Simulation summary

TASK on r2SCAN+rVV10 geometries run on 2H-WS2 (space group P63/mmc) with Mo replacing 4.17% of the W atoms (7.7×10²⁰ cm⁻³), layered bulk, periodic dopants (q = 0), undoped r2SCAN+rVV10 cell, w/o SOC (remark: not checked against measurements) finished: ΔEV on doping (host-core aligned) = -0.007 eV, valence-band-edge spectral weight after doping = 100 %, Mo contribution to the valence band maximum = 4.0 %, doping-induced conduction band edge shift (aligned at the host cores) = -0.007 eV, CBM spectral weight = 89 %, atom-projected weight of Mo at the conduction band edge EC = 6.4 %
LAK on r2SCAN geometries run on GaAs (space group F-43m) doped with 6.9×10²⁰ cm⁻³ Sc occupying 3.12% of the Ga sublattice, periodically doped with neutral impurities, r2SCAN cell parameters from before doping, excluding SOC (remark: not checked against measurements) finished: ΔEV on doping (host-core aligned) = -0.071 eV, valence-band-edge spectral weight after doping = 96 %, Sc contribution to the valence band maximum = 3.8 %, doping-induced conduction band edge shift (aligned at the host cores) = 0.033 eV, CBM spectral weight = 89 %, atom-projected weight of Sc at the conduction band edge EC = 0.0 %
TASK on r2SCAN geometries run on N-site-doped InN (P63mc, [O]/([O]+[N]) = 6.25%, N_O = 2.0×10²¹ cm⁻³), periodically doped with neutral impurities, r2SCAN cell parameters from before doping, excluding SOC (remark: not checked against measurements) finished: ΔEV on doping (host-core aligned) = -0.076 eV, valence-band-edge spectral weight after doping = 88 %, O contribution to the valence band maximum = 0.5 %, doping-induced conduction band edge shift (aligned at the host cores) = -0.296 eV, CBM spectral weight = 97 %, atom-projected weight of O at the conduction band edge EC = 2.7 %
TASK on r2SCAN geometries run on heavily oxygen-doped SiGe (F-43m, 1.5×10²¹ dopant atoms/cm³ on 6.25% of the silicon sites), ordered alloy, periodic array of neutral dopants, at the undoped r2SCAN lattice, site symmetry mm2, no spin-orbit coupling (remark: not checked against measurements; the host is distorted throughout the cell; another form is close in energy, and other methods may prefer it) finished: ΔEV on doping (host-core aligned) = -0.200 eV, valence-band-edge spectral weight after doping = 70 %, O contribution to the valence band maximum = 3.0 %, doping-induced conduction band edge shift (aligned at the host cores) = 0.320 eV, CBM spectral weight = 78 %, atom-projected weight of O at the conduction band edge EC = 2.6 %
LAK on r2SCAN geometries run on Zn2SnO4 (P4122) doped with Ti on 3.12% of the Zn sites (7.7×10²⁰ cm⁻³), charge-neutral periodic doping, site bonded to 6 oxygen atoms, cell fixed to the undoped r2SCAN lattice, no spin-orbit interaction (remark: not checked against measurements) finished: ΔEV on doping (host-core aligned) = -0.023 eV, valence-band-edge spectral weight after doping = 90 %, Ti contribution to the valence band maximum = 0.0 %, valence band edge spin splitting (minority minus majority) = 0.000 eV, doping-induced conduction band edge shift (aligned at the host cores) = -0.005 eV, CBM spectral weight = 98 %
LAK on r2SCAN geometries run on Al-site-doped AlN (P63mc, [Si]/([Si]+[Al]) = 2.78%, N_Si = 1.3×10²¹ cm⁻³), supercell with periodic neutral dopants, lattice constants from r2SCAN for the undoped host, m site, no spin-orbit (remark: not checked against measurements; another form is close in energy, and other methods may prefer it) finished: ΔEV on doping (host-core aligned) = -0.025 eV, valence-band-edge spectral weight after doping = 97 %, Si contribution to the valence band maximum = 0.2 %, valence band edge spin splitting (minority minus majority) = 0.008 eV, doping-induced conduction band edge shift (aligned at the host cores) = -0.023 eV, CBM spectral weight = 79 %
HSE06 on r2SCAN geometries run on InGaZnO4:Mn (R3m, 11.1% substitution on the In site, [Mn] = 1.4×10²¹ cm⁻³), crystalline, Ga and Zn in distinct layers, ordered neutral dopants, lattice constants fixed at pristine r2SCAN values, SOC neglected (remark: not checked against measurements) finished: ΔEV on doping (host-core aligned) = 0.007 eV, valence-band-edge spectral weight after doping = 96 %, Mn contribution to the valence band maximum = 0.2 %, valence band edge spin splitting (minority minus majority) = 0.000 eV, doping-induced conduction band edge shift (aligned at the host cores) = 0.086 eV, CBM spectral weight = 99 %
r2SCAN run on In2O3 (Ia-3) doped with titanium to 4.8×10²⁰ cm⁻³ (1.56% of the indium sites), charge-neutral periodic doping, site bonded to 6 oxygen atoms, cell fixed to the undoped r2SCAN lattice, dopant site symmetry 2, no spin-orbit interaction (remark: not checked against measurements; another form is close in energy, and other methods may prefer it) finished: ΔEV on doping (host-core aligned) = -0.015 eV, valence-band-edge spectral weight after doping = 95 %, Ti contribution to the valence band maximum = 0.0 %, doping-induced conduction band edge shift (aligned at the host cores) = 0.020 eV, CBM spectral weight = 99 %, atom-projected weight of Ti at the conduction band edge EC = 0.3 %
r2SCAN run on AlN (P63mc) with Si on 1.39% of the Al sites (6.7×10²⁰ cm⁻³), periodic array of neutral dopants, at the undoped r2SCAN lattice, site symmetry m, no spin-orbit coupling (remark: not checked against measurements; another form is close in energy, and other methods may prefer it) finished: ΔEV on doping (host-core aligned) = -0.010 eV, valence-band-edge spectral weight after doping = 98 %, Si contribution to the valence band maximum = 0.1 %, valence band edge spin splitting (minority minus majority) = 0.005 eV, doping-induced conduction band edge shift (aligned at the host cores) = 0.003 eV, CBM spectral weight = 85 %
r2SCAN run on P-doped β-Ga2O3 (C2/m, 8.33% of Ga sites substituted, 3.2×10²¹ cm⁻³), periodic neutral impurity centers of C1h symmetry, 4 O in the first coordination shell, pristine r2SCAN lattice vectors, non-SOC calculation (remark: not checked against measurements; another form is close in energy, and other methods may prefer it) finished: ΔEV on doping (host-core aligned) = -0.080 eV, valence-band-edge spectral weight after doping = 68 %, P contribution to the valence band maximum = 0.2 %
LAK on r2SCAN geometries run on ZnO (space group P63mc) with 1.39% H occupancy of the O sites (5.9×10²⁰ H atoms per cm³), periodically doped with neutral impurities, r2SCAN cell parameters from before doping, excluding SOC (remark: not checked against measurements) finished: ΔEV on doping (host-core aligned) = -0.025 eV, valence-band-edge spectral weight after doping = 95 %, H contribution to the valence band maximum = 0.0 %, doping-induced conduction band edge shift (aligned at the host cores) = 0.088 eV, CBM spectral weight = 97 %, atom-projected weight of H at the conduction band edge EC = 1.2 %
LAK on r2SCAN geometries run on InSb (F-43m) with Ge on 3.12% of the Sb sites (4.5×10²⁰ cm⁻³), periodic array of neutral dopants, at the undoped r2SCAN+rVV10 lattice, no spin-orbit coupling (remark: not checked against measurements) finished: ΔEV on doping (host-core aligned) = 0.057 eV, valence-band-edge spectral weight after doping = 99 %, Ge contribution to the valence band maximum = 2.5 %, doping-induced conduction band edge shift (aligned at the host cores) = 0.022 eV, CBM spectral weight = 100 %, atom-projected weight of Ge at the conduction band edge EC = 1.6 %
HSE06 on r2SCAN geometries run on heavily chlorine-doped InAs (F-43m, 1.1×10²¹ dopant atoms/cm³ on 6.25% of the arsenic sites), periodic array of neutral dopants, at the undoped r2SCAN+rVV10 lattice, site symmetry mm2, no spin-orbit coupling (remark: not checked against measurements; the host is distorted throughout the cell) finished: ΔEV on doping (host-core aligned) = -0.129 eV, valence-band-edge spectral weight after doping = 79 %, Cl contribution to the valence band maximum = 1.1 %
r2SCAN run on orthorhombic Pmc2₁ MgZnO2 with In at 2.6×10²¹ cm⁻³ on 12.5% of Zn sites, ordered alloy, neutral dopants in a periodic supercell, undoped r2SCAN lattice parameters, without SOC (remark: not checked against measurements) finished: ΔEV on doping (host-core aligned) = -0.106 eV, valence-band-edge spectral weight after doping = 94 %, In contribution to the valence band maximum = 0.3 %, doping-induced conduction band edge shift (aligned at the host cores) = -0.402 eV, CBM spectral weight = 96 %, atom-projected weight of In at the conduction band edge EC = 18 %
TASK on r2SCAN geometries run on Be-doped Ge (Fd-3m, 6.8×10²⁰ cm⁻³, 1.56 at.% substitutional Be), periodic dopants in charge state q = 0, undoped lattice parameters from r2SCAN, w/o SOC, CB edge taken as Ec(L) (remark: not checked against measurements) finished: ΔEV on doping (host-core aligned) = 0.150 eV, valence-band-edge spectral weight after doping = 97 %, Be contribution to the valence band maximum = 1.6 %, doping-induced conduction band edge shift (aligned at the host cores) = 0.102 eV, CBM spectral weight = 97 %, atom-projected weight of Be at the conduction band edge EC = 0.5 %
r2SCAN run on GaN (space group P63mc) with 1.39% Al occupancy of the Ga sites (6.1×10²⁰ Al atoms per cm³), periodically doped with neutral impurities, r2SCAN cell parameters from before doping, excluding SOC (remark: not checked against measurements) finished: ΔEV on doping (host-core aligned) = -0.011 eV, valence-band-edge spectral weight after doping = 99 %, Al contribution to the valence band maximum = 0.1 %, doping-induced conduction band edge shift (aligned at the host cores) = 0.013 eV, CBM spectral weight = 100 %, atom-projected weight of Al at the conduction band edge EC = 0.2 %
r2SCAN run on ZnTe (space group F-43m) doped with 2.8×10²⁰ cm⁻³ Br occupying 1.56% of the Te sublattice, neutral dopants in a periodic supercell, lattice constants fixed at the undoped r2SCAN+rVV10 values, without SOC (remark: not checked against measurements) finished: ΔEV on doping (host-core aligned) = -0.030 eV, valence-band-edge spectral weight after doping = 97 %, Br contribution to the valence band maximum = 0.2 %, doping-induced conduction band edge shift (aligned at the host cores) = -0.139 eV, CBM spectral weight = 76 %, atom-projected weight of Br at the conduction band edge EC = 2.5 %
HSE06 on r2SCAN+rVV10 geometries run on 2H-MoS2 (P63/mmc) with F on 6.25% of the S sites (2.3×10²¹ cm⁻³), bulk layered crystal, periodic array of neutral dopants, at the undoped r2SCAN+rVV10 lattice, site symmetry m, no spin-orbit coupling (remark: not checked against measurements; another form is close in energy, and other methods may prefer it) finished: ΔEV on doping (host-core aligned) = -0.054 eV, valence-band-edge spectral weight after doping = 95 %, F contribution to the valence band maximum = 0.5 %, valence band edge spin splitting (minority minus majority) = 0.049 eV, doping-induced conduction band edge shift (aligned at the host cores) = 0.012 eV, CBM spectral weight = 86 %
r2SCAN run on heavily magnesium-doped AlAs (F-43m, 1.4×10²¹ dopant atoms/cm³ on 6.25% of the aluminum sites), periodically doped with neutral impurities, r2SCAN cell parameters from before doping, excluding SOC (remark: not checked against measurements) finished: ΔEV on doping (host-core aligned) = 0.108 eV, valence-band-edge spectral weight after doping = 93 %, Mg contribution to the valence band maximum = 1.1 %, doping-induced conduction band edge shift (aligned at the host cores) = 0.090 eV, CBM spectral weight = 99 %, atom-projected weight of Mg at the conduction band edge EC = 1.1 %
HSE06 on r2SCAN geometries run on InGaZnO4:Ce (R3m, 11.1% substitution on the In site, [Ce] = 1.4×10²¹ cm⁻³), crystalline, Ga and Zn in distinct layers, ordered neutral dopants, lattice constants fixed at pristine r2SCAN values, SOC neglected (remark: not checked against measurements) finished: ΔEV on doping (host-core aligned) = -0.001 eV, valence-band-edge spectral weight after doping = 97 %, Ce contribution to the valence band maximum = 0.2 %, valence band edge spin splitting (minority minus majority) = 0.001 eV, doping-induced conduction band edge shift (aligned at the host cores) = 0.174 eV, CBM spectral weight = 92 %
TASK on r2SCAN geometries run on GaN (P63mc) with Ti on 2.78% of the Ga sites (1.2×10²¹ cm⁻³), periodic array of neutral dopants, at the undoped r2SCAN lattice, site symmetry m, no spin-orbit coupling (remark: not checked against measurements; another form is close in energy, and other methods may prefer it; dopant states pin the Fermi level, so the carrier count is an estimate) finished: ΔEV on doping (host-core aligned) = -0.063 eV, valence-band-edge spectral weight after doping = 94 %, Ti contribution to the valence band maximum = 0.6 %, valence band edge spin splitting (minority minus majority) = 0.003 eV, doping-induced conduction band edge shift (aligned at the host cores) = 0.051 eV, CBM spectral weight = 98 %
r2SCAN run on AlAs (F-43m) with Cd on 3.12% of the Al sites (6.8×10²⁰ cm⁻³), periodic array of neutral dopants, at the undoped r2SCAN lattice, no spin-orbit coupling (remark: not checked against measurements) finished: ΔEV on doping (host-core aligned) = 0.142 eV, valence-band-edge spectral weight after doping = 82 %, Cd contribution to the valence band maximum = 5.2 %, doping-induced conduction band edge shift (aligned at the host cores) = 0.056 eV, CBM spectral weight = 98 %, atom-projected weight of Cd at the conduction band edge EC = 1.4 %
TASK on r2SCAN+rVV10 geometries run on 2H-MoTe2 (space group P63/mmc) with V replacing 3.12% of the Mo atoms (4.1×10²⁰ cm⁻³), layered bulk, periodic dopants (q = 0), undoped r2SCAN+rVV10 cell, w/o SOC (remark: not checked against measurements) finished: ΔEV on doping (host-core aligned) = 0.056 eV, valence-band-edge spectral weight after doping = 91 %, V contribution to the valence band maximum = 6.5 %, doping-induced conduction band edge shift (aligned at the host cores) = 0.019 eV, CBM spectral weight = 99 %, atom-projected weight of V at the conduction band edge EC = 2.1 %
LAK on r2SCAN geometries run on InSb (space group F-43m) doped with 4.5×10²⁰ cm⁻³ S occupying 3.12% of the Sb sublattice, neutral dopants in a periodic supercell, lattice constants fixed at the undoped r2SCAN+rVV10 values, without SOC (remark: not checked against measurements) finished: ΔEV on doping (host-core aligned) = -0.069 eV, valence-band-edge spectral weight after doping = 95 %, S contribution to the valence band maximum = 0.8 %, doping-induced conduction band edge shift (aligned at the host cores) = -0.231 eV, CBM spectral weight = 83 %, atom-projected weight of S at the conduction band edge EC = 2.3 %
TASK on r2SCAN geometries run on heavily selenium-doped GaP (F-43m, 1.5×10²¹ dopant atoms/cm³ on 6.25% of the phosphorus sites), periodically doped with neutral impurities, r2SCAN cell parameters from before doping, excluding SOC (remark: not checked against measurements) finished: ΔEV on doping (host-core aligned) = -0.124 eV, valence-band-edge spectral weight after doping = 98 %, Se contribution to the valence band maximum = 3.6 %, doping-induced conduction band edge shift (aligned at the host cores) = -0.156 eV, CBM spectral weight = 84 %, atom-projected weight of Se at the conduction band edge EC = 4.9 %
TASK on r2SCAN geometries run on substitutional Ge_(1−x)S_x (Fd-3m, x = 3.12%, [S] = 1.4×10²¹ cm⁻³), periodic dopants in charge state q = 0, undoped lattice parameters from r2SCAN, w/o SOC, CB edge taken as Ec(L) (remark: not checked against measurements; its carriers are neither clearly free nor bound) finished: ΔEV on doping (host-core aligned) = -0.231 eV, valence-band-edge spectral weight after doping = 90 %, S contribution to the valence band maximum = 3.2 %
LAK on r2SCAN geometries run on InSb (space group F-43m) doped with 9.0×10²⁰ cm⁻³ Si occupying 6.25% of the Sb sublattice, neutral dopants in a periodic supercell, lattice constants fixed at the undoped r2SCAN+rVV10 values, without SOC (remark: not checked against measurements) finished: ΔEV on doping (host-core aligned) = 0.081 eV, valence-band-edge spectral weight after doping = 99 %, Si contribution to the valence band maximum = 3.0 %, doping-induced conduction band edge shift (aligned at the host cores) = 0.081 eV, CBM spectral weight = 99 %, atom-projected weight of Si at the conduction band edge EC = 2.5 %
HSE06 on r2SCAN geometries run on Nb-substituted rutile GeO2 (P42/mnm) ([Nb] = 2.2×10²¹ cm⁻³, 6.25% of Ge sites), periodically doped with neutral impurities, r2SCAN cell parameters from before doping, excluding SOC (remark: not checked against measurements) finished: ΔEV on doping (host-core aligned) = -0.020 eV, valence-band-edge spectral weight after doping = 99 %, Nb contribution to the valence band maximum = 0.1 %, valence band edge spin splitting (minority minus majority) = -0.005 eV, doping-induced conduction band edge shift (aligned at the host cores) = 0.302 eV, CBM spectral weight = 90 %
LAK on r2SCAN geometries run on Ga-site-doped GaN (P63mc, [Zr]/([Zr]+[Ga]) = 2.78%, N_Zr = 1.2×10²¹ cm⁻³), periodically doped with neutral impurities, r2SCAN cell parameters from before doping, excluding SOC (remark: not checked against measurements) finished: ΔEV on doping (host-core aligned) = -0.071 eV, valence-band-edge spectral weight after doping = 92 %, Zr contribution to the valence band maximum = 0.3 %, doping-induced conduction band edge shift (aligned at the host cores) = -0.010 eV, CBM spectral weight = 97 %, atom-projected weight of Zr at the conduction band edge EC = 0.5 %
TASK on r2SCAN geometries run on BAs (space group F-43m) doped with 5.7×10²⁰ cm⁻³ Ge occupying 1.56% of the B sublattice, periodically doped with neutral impurities, r2SCAN cell parameters from before doping, excluding SOC (remark: not checked against measurements) finished: ΔEV on doping (host-core aligned) = -0.019 eV, valence-band-edge spectral weight after doping = 99 %, Ge contribution to the valence band maximum = 0.9 %, doping-induced conduction band edge shift (aligned at the host cores) = -0.072 eV, CBM spectral weight = 98 %, atom-projected weight of Ge at the conduction band edge EC = 3.2 %
LAK on r2SCAN geometries run on GaAlAs2 (space group P-4m2) with 6.25% of the As atoms replaced by Te (1.4×10²¹ cm⁻³), ordered alloy, neutral dopants in a periodic supercell, undoped r2SCAN lattice parameters, without SOC (remark: not checked against measurements) finished: ΔEV on doping (host-core aligned) = -0.092 eV, valence-band-edge spectral weight after doping = 99 %, Te contribution to the valence band maximum = 5.8 %, doping-induced conduction band edge shift (aligned at the host cores) = -0.073 eV, CBM spectral weight = 99 %, atom-projected weight of Te at the conduction band edge EC = 3.3 %
TASK on r2SCAN geometries run on InSb (space group F-43m) doped with 2.3×10²⁰ cm⁻³ S occupying 1.56% of the Sb sublattice, neutral dopants in a periodic supercell, lattice constants fixed at the undoped r2SCAN+rVV10 values, without SOC (remark: not checked against measurements) finished: ΔEV on doping (host-core aligned) = -0.035 eV, valence-band-edge spectral weight after doping = 97 %, S contribution to the valence band maximum = 0.3 %, doping-induced conduction band edge shift (aligned at the host cores) = -0.130 eV, CBM spectral weight = 90 %, atom-projected weight of S at the conduction band edge EC = 1.5 %